[PBEsol] Y4CGa2 (space group I4/mmm): incompressibility = 71 GPa